DFT results

Ir4ScY3 [P4/mmm, tetragonal] / PET-OMat-S (machine-learned potential) / ΔHf -0.84 eV atom⁻¹
CaBiO3 [P21/c] / HSE06 / ΔHf -1.79 eV atom⁻¹
S6TaW2 [Cm, monoclinic] / r2SCAN+rVV10+SOC (remark: doubtful: it includes the strain energy of another functional's geometry) / ΔHf -1.07 eV atom⁻¹
IrCo4Ag3 [P3m1] / SevenNet-l3i5 (machine-learned potential) / ΔHf 0.16 eV atom⁻¹
ordered Hf0.5Ti0.5IrNi2Ge2 [I4mm, tetragonal] / PBEsol / ΔHf -0.41 eV atom⁻¹
ordered LaP0.25Sb0.75 [Cmmm, orthorhombic] / HSE06 (remark: doubtful: it includes the strain energy of another functional's geometry) / ΔHf -1.55 eV atom⁻¹
Zr2NbPd [P4/mmm] / PET-OMAD-S (machine-learned potential) / ΔHf -0.36 eV atom⁻¹
AgAu3Hg3Mg2 [Cm, monoclinic] / PBEsol / ΔHf -0.24 eV atom⁻¹
Hf2MoSi2 [P4/mbm] / HSE06 (remark: doubtful: it includes the strain energy of another functional's geometry) / ΔHf -0.86 eV atom⁻¹
CHf3N2Nb [Imm2, orthorhombic] / r2SCAN+SOC (remark: doubtful: it includes the strain energy of another functional's geometry) / ΔHf -1.27 eV atom⁻¹
BaPZn [C2/m, monoclinic] / PBEsol / ΔHf -0.72 eV atom⁻¹
Ba2AgSi [R3m] / r2SCAN / ΔHf -0.36 eV atom⁻¹
ordered In0.5Al0.25Ga0.25S [C2, monoclinic] / PBEsol / ΔHf -0.67 eV atom⁻¹
Rb2ZrCl4Br2 [I4/m] / PBEsol / ΔHf -1.94 eV atom⁻¹
Ag12GaPt3 [Im-3m, cubic] / PBEsol / ΔHf -0.01 eV atom⁻¹
ordered Ti2Mo0.5W0.5P2 [P4/m, tetragonal] / LDA / ΔHf -1.05 eV atom⁻¹
CuS4Sc8Se2Zn [C2/m, monoclinic] / MACE-MPA-0 (machine-learned potential) / ΔHf -1.38 eV atom⁻¹
BiLaY [I4/mmm, tetragonal] / SevenNet-0 (machine-learned potential) / ΔHf -0.68 eV atom⁻¹
Pd3Au5 [Cmmm] / HSE06 (remark: doubtful: it includes the strain energy of another functional's geometry) / ΔHf -0.12 eV atom⁻¹
Pb4S5Sn [I4/m, tetragonal] / PBEsol / ΔHf -0.54 eV atom⁻¹
inverse Heusler Fe2GaNi / HSE06 (remark: doubtful: it includes the strain energy of another functional's geometry) / ΔHf -0.18 eV atom⁻¹
Hf4Ru5Y [P4/mmm, tetragonal] / r2SCAN+SOC (remark: doubtful: it includes the strain energy of another functional's geometry) / ΔHf -0.78 eV atom⁻¹
Al3CuHfNiPdZr2 [Pm, monoclinic] / PBEsol / ΔHf -0.63 eV atom⁻¹
AsBa2Pd6Si [R-3m, rhombohedral] / HSE06 (remark: doubtful: it includes the strain energy of another functional's geometry) / ΔHf -0.87 eV atom⁻¹